Simulation summary

With RPBE on r2SCAN geometries, we obtain for diffusion of interstitial copper in Ti2CN (#141) (atomically ordered alloy) (remark: not checked against measurements) a migration barrier Em (∥ [100]) of 1.35 eV, an activation energy for migration in three dimensions of 1.49 eV and a transition-state solution energy of Cu, highest saddle, vs. elemental bulk Cu of 7.82 eV. With scalar-relativistic LDA, we obtain for a neutral Br atom interacting with a neutral Tl atom in vacuum (energy: CM frame, scattering: classical, potential: repulsive part, state: lowest found) (remark: not checked against measurements) a transport cross section at 100 eV of 5.16 Å², a transport cross section at 300 eV of 3.35 Å², a transport cross section at 1000 eV of 1.92 Å² and a transport cross section at 3000 eV of 1.05 Å². Calculations on CH3CH2CHC surface species on a NbSi2(10-12) slab with silicon termination with r2SCAN+rVV10//rev-vdW-DF2 (remark: the same calculation in rev-vdW-DF2 missed its lab check) yield a formation energy ΔEf with respect to gaseous CH4 and H2 of 3.26 eV. With ωB97M-V/SMD//B3LYP-D4 with no outer waters, we obtain for [Zn(C4H5NO4)(H2O)3] in water (octahedral, singlet, ligand bound by 1 amine N and 2 carboxyl O; ligand, in any protonation state: L-aspartate) an orbital energy of the HOMO of -9.757 eV, an E_LUMO (possibly a diffuse state) of 0.478 eV, a ΔG_solv (implicit solvent) of -285.3 kJ/mol and a molecular electric dipole moment of 23.04 D. Calculations on electron-impact cracking of SnO(OH) gas to SnO⁺ + OH + 2e⁻ with PBE0-D3(BJ)//ωB97X-D3(BJ) (remark: not checked against measurements) yield an Eth (thermochemical, 0 K) of 11.42 eV. Calculations on an isolated pair of neutral Ti and Ge atoms (lowest electronic state found) with scalar-relativistic r2SCAN yield a splitting between the two lowest-energy electron configurations found (R = 1.4 Å) of 0.52 eV, a splitting between the two lowest-energy electron configurations found (R = 1.5 Å) of 0.02 eV, a splitting between the two lowest-energy electron configurations found (R = 1.6 Å) of 0.28 eV, a splitting between the two lowest-energy electron configurations found (R = 1.8 Å) of 0.29 eV and a splitting between the two lowest-energy electron configurations found (R = 2.2 Å) of 0.02 eV. With transition-state theory on r2SCAN+rVV10 (no better than guessing on published processes), we obtain for the initial uptake of bis(ethylcyclopentadienyl)ruthenium after the inhibitor trimethoxy(propyl)silane (100 Pa; a layer with a one-molecule gap in each cell wherever it stays) on pristine Ru(0001) vs. AlN(0001) (top Al layer capped with 75% NH2 and 25% NH3) (precursor partial pressure 10 Pa) (remark: this method missed its lab check on sticking probabilities; first steps on ideal surfaces, not a film's selectivity; this approach missed its lab check on selectivity; uptake on AlN may be too low) a log10 of the Ru(0001)/AlN uptake rate ratio at 150 °C of 36.6, a log10 of the Ru(0001)/AlN uptake rate ratio at 250 °C of 30.5 and a log10 of the Ru(0001)/AlN uptake rate ratio at 350 °C of 26.3. With RPBE//r2SCAN+rVV10, we obtain for the etch step *RuO + *Cl → RuOCl(g) (the Ru is an adatom, and takes Cl from the terrace) on Ru(0001) + 1.0 Cl nm⁻² (terrace) (lateral cell area of 1.01 nm²) (remark: not checked against measurements; a higher saddle may lie on the way) a reaction barrier of 0.43 eV and a barrier for the reverse step, starting from the adsorbed products of 0.51 eV. Calculations on vanadium (V, which isn't a vacancy) on Si's site in beta-Si3N4 (P63/m) (in its lowest form at each charge) with DD-r2SCAN (remark: not checked against measurements) yield a V_rel (q = 0) of 5.7 Å3. Calculations on a substrate-free cubic CeO2 film (Fm-3m fluorite phase, (110) orientation, 5 cation layers) (clean surface) with LDA on r2SCAN+rVV10 geometries (remark: not checked against measurements) yield a surface energy σ (mean of both faces) of 1.36 J/m2, an energy relative to the bulk cubic (fluorite, Fm-3m) phase of 706.7 meV per cation and a magnitude of the vacuum potential step across the slab of 0.00 eV. With HSE06 hybrid DFT, we obtain for a boron–vacancy defect pair (BC–VC) in beta-carborundum (lowest-energy structure taken separately for each charge) (remark: not checked against measurements) a relaxation volume in charge state +1 with the Fermi level at the valence band maximum of 4.0 Å3, a defect relaxation volume in charge state +1 at EF = E_CBM of 3.6 Å3, a minimum dE_f/dε over defect orientations for biaxial tensile strain in the (001) plane, q = +1, EF at the VBM of -93 meV/%, an upper bound over defect orientations of the formation energy change per unit tensile biaxial strain in the (001) plane, charge +1, Fermi level at VBM of -43 meV/%, a strain sensitivity of the defect formation energy under [110] uniaxial tensile stress, signed minimum over orientations (q = +1, Fermi level at VBM) of -57 meV/% and a strain coefficient of the formation energy (tension positive) for uniaxial loading along [110] with free lateral relaxation, most positive over orientations, charge +1, Fermi level at EV of -11 meV/%. With ωB97M-V//ωB97X-D3(BJ), we obtain for the gas-phase dissociation Sb(NMe2)2⁻ → Sb(NMe2)⁻ + NMe2 (remark: not checked against measurements) a fragmentation energy at 0 K of 2.13 eV. Calculations on an O atom (bonded to 1 In, 1 Ga and 1 Zn; 2.38 Å from the defect) at an O vacancy holding one H (charge -1; as H on metal; the missing O was bonded to 1 In, 1 Ga and 2 Zn; nearest metals Zn at 1.4 Å, Ga at 1.6 Å, Zn at 2.3 Å, In at 2.4 Å and Ga at 3.4 Å) in In-Ga-Zn oxide (amorphous, 1:3:2 metal atomic ratio) with r2SCAN meta-GGA (remark: not checked against measurements; a learned potential made the glass; it may ionize in a larger cell; metals trap two of the electrons, and in HSE06 such forms are almost never as stable as charge +1; without the cell's charged background, about 0.2 eV higher per unit of positive charge; with the core hole its sign may differ) yield a ΔEB(O 1s, initial state) with respect to the pristine-film O average of -0.41 eV and an initial-state ΔBE(O 1s) vs. the same atom without the defect of -0.42 eV. With PBEsol ΔSCF on r2SCAN+rVV10 geometries, we obtain for a Si atom (bonded to 3 O of the surface) of reacted SiF2 (split into Si (on O) and 2 × F (on Al)) on clean α-Al2O3(0001) surface (adsorption density 0.73 nm⁻²) (remark: not checked against measurements; other products may be lower) a silicon 2p3/2 core-electron binding energy shift (ΔCEBE) from Si bonded to 2 F in gaseous SiF2 of -3.70 eV. With PBE0-D3(BJ)//ωB97X-D3(BJ), we obtain for the gas-phase reaction HfCpCl3 + HOSiH2OSiH2OH → Hf(OSiH2OSiH2OH)Cl3 + CpH (second reactant: a molecular model of a pair of neighbouring silanols; surface modeled: silica) (remark: not checked against measurements; a proton relay through the neighboring OH wasn't searched, and can be far lower; another of the model's groups binds in the highest saddle, which may lie too low) a singlet TS enthalpy relative to isolated reactants (T = 298 K) of 8.7 kJ/mol. Calculations on anatase TiO2 with 2 N for O and 1 O vacancy in 16 formula units (lowest arrangement found, stress-free, space group Pm, the ideal anatase cell's axes a ≤ b) with PBEsol on r2SCAN+rVV10 geometries (remark: not checked against measurements) yield an average Born effective charge of Ti along the a axis of 6.29 e, a mean titanium dynamical effective charge along the b axis of 5.98 e, an average dynamical effective charge of titanium in the c direction of 5.63 e, an average Born effective charge of O along the a axis of -3.41 e, a mean oxygen dynamical effective charge along the b axis of -2.94 e and an average dynamical effective charge of oxygen in the c direction of -2.88 e. With LAK ΔSCF on r2SCAN geometries, we obtain for an O atom (of a hydroxyl; neighbours Ga at 2.03 Å (which has 5 O), Ga at 2.05 Å (5 O), Zn at 2.22 Å (5 O); H at 0.981 Å; 0.98 Å from the defect) at interstitial H (charge +1; as a hydroxyl; nearest metals Ga at 2.4 Å, Ga at 2.4 Å, Zn at 2.4 Å, Ga at 2.7 Å and Zn at 2.9 Å) in amorphous In-Ga-Zn oxide (In:Ga:Zn = 1:2:1) (remark: a learned potential made the glass; without the cell's charged background, about 0.2 eV higher per unit of positive charge) an O 1s XPS binding energy shift vs. the mean over O atoms in the defect-free film of 1.10 eV. With harmonic transition-state theory on RPBE//rev-vdW-DF2, we obtain for the H-transfer step from adsorbed CH3CHO to the Ir(111) surface, CH3CHO* → CH3CO* + H* (remark: the saddle is mainly another motion than the bond's breaking; the reactant is unbound in this method, so this means little) a 200 °C forward rate constant, log10(k/s⁻¹) of 12.6, a 300 °C forward rate constant, log10(k/s⁻¹) of 12.6 and a 400 °C forward rate constant, log10(k/s⁻¹) of 12.6. Calculations on a vacancy of In next to interstitial H in CuAu-I ordered InGaAs2 (P-4m2) (an ordered alloy, in its lowest form at each charge) with HSE06 hybrid DFT (remark: not checked against measurements) yield a V_rel (q = 0) of -22.5 Å3, a slope of the defect formation energy versus biaxial strain in the (001) plane (tensile positive) for charge state 0 of 230 meV/%, a minimum strain derivative of the defect formation energy over orientations, uniaxial tension along [100] of the tetragonal cell, charge state 0 of 23 meV/% and a maximum strain derivative of the defect formation energy over orientations, uniaxial tension along [100] of the tetragonal cell, charge state 0 of 202 meV/%. With DD-RSH-CAM, we obtain for a cobalt interstitial defect (Co_i) in wurtzite cadmium(II) selenide (remark: a lower state may be missing; spin-orbit coupling matters here, and is left out; less sure for a partly filled d or f shell; this method missed its lab check) a (1+/2+) double donor level above the valence band of 1.92 eV and a (1+/2+) double donor level below the conduction band of 0.18 eV. With r2SCAN+rVV10, we obtain for the band of the antisymmetric stretch of H bonded to two Si (one mode per cell) at the reacting site after the step SiH3* → SiH* + H2(g) (at two bonded surface atoms (Si-SiH3 and Si-H)) on Si(110) slab with H atoms on the remaining surface sites (lateral cell size 1.3 nm²) (remark: the product may have lower forms) a ν̃_harm of 1567 cm-1 and a harmonic frequency ω of the deuterated analog (D for H) of 1108 cm-1. Calculations on the 12 O atoms (those within 4 Å of the defect) at an O vacancy (charge 0; the missing O was bonded to 4 In; nearest metals In at 1.7 Å, In at 1.8 Å, In at 2.5 Å, Zn at 2.9 Å and In at 2.9 Å) in amorphous In-Zn oxide (In:Zn = 1:2) with r2SCAN meta-GGA (remark: not checked against measurements; a learned potential made the glass; includes a lasting rearrangement of the glass) yield a mean initial-state chemical shift in O 1s binding energy with respect to the same sites in the defect-free host of 0.07 eV. With r2SCAN+rVV10, we obtain for hydroxylated anatase TiO2(001), with 4.7 terminal OH per nm², after replacing 4.7 OH per nm² by Cl (lateral cell area of 1.28 nm²) a highest occupied energy level in the top half of the slab with respect to vacuum of -7.91 eV and a conduction band edge of the slab's upper half on the absolute (vacuum) scale of -5.93 eV. With HSE06 on r2SCAN+rVV10 geometries, we obtain for Mg/Ta co-substituted AlN in the layered hexagonal phase, kept flat, with cation-site fractions of 8.33% and 4.17%, respectively (zero stress, one Al42Mg4Ta2N48 special quasirandom structure (SQS)) (remark: not checked against measurements) a relative energy (wurtzite phase = 0) of 163.1 meV per formula unit.